DFT results

Pt atom dissolved interstitially in amorphous W36Si14N50, initial guess: largest voids, structure relaxed, mean across sites
functional: DFT-r2SCAN
remark: a learned potential made the glass
q_Bader(Pt) at the lowest-barrier saddle point: -0.54 e
atoms-in-molecules (AIM) volume of Pt at the saddle of the easiest diffusion jump: 21.2 Å^3
magnetic moment of Pt at the saddle point of the jump with the lowest migration barrier: 0 μB
Pt nearest-neighbor distance in the transition state of the easiest hop: 2.12 Å